Calculated properties

CoGaIO6 in P-31c | r2SCAN | average Bader volume of Co 9.5 Å³ | average Bader volume of Ga 6.9 Å³ | average Bader volume of I 8.5 Å³ | average Bader volume of O 12.1 Å³
BaPd6In12 in R-3m | r2SCAN | C_abs/V of a small sphere in water (400–700 nm) 16 μm²/μm³ | C_abs/V of a small sphere in water (700–1350 nm) 3.5 μm²/μm³
Li2MgFeF6 in P1 | r2SCAN+U | calculated direct gap Eg^dir 3.64 eV
HfCo3Si2 in P6/mmm | r2SCAN | ρ × λ (worst axis) 26.8 ×10⁻¹⁶ Ω m²
BaLaNi4Si2 in P-6m2 | r2SCAN | R(450 nm) 45 % | R(550 nm) 51 % | R(633 nm) 53 % | R(650 nm) 53 %
CaNiGe in C2/m | r2SCAN | PDOS(EF) of calcium 3d orbitals per eV per atom of Ca 0.28 | PDOS(EF) of nickel 3d orbitals per eV per atom of Ni 0.49 | PDOS(EF) of germanium 4s orbitals per eV per atom of Ge 0.034 | PDOS(EF) of germanium 4p orbitals per eV per atom of Ge 0.47
LaFe2B2 in I4/mmm | r2SCAN | net magnetic moment μ 0.00 μ_B/atom
V5Cr4 in I4/mmm | r2SCAN | calculated band gap Eg 0.00 eV
Ag8Zn in I4/mmm | r2SCAN | ρ × λ (worst axis) 9.74 ×10⁻¹⁶ Ω m²
Ba2AgAl7 in P-4m2 | r2SCAN | L* (CIELAB colour) 81 | colour parameter a* 1 | b* (CIELAB color) -1 | chroma (C*ab) 1
CaAl2As2O7 in R32 | r2SCAN | mh* (ab plane) 23 m0 | c-axis hole mass mh,c 4.0 m0
Fe4CoRhSi2 in P-4m2 | r2SCAN | bare Drude plasma energy 4.41 eV | position of the lowest plasmon resonance 21.17 eV | −Re(ε)/Im(ε) at a wavelength of 633 nm 0.03 | percentage of solar radiation absorbed by an opaque slab 43 % | visible light transmittance of a 10 nm film 18 % | hyperbolic bandwidth 0.00 eV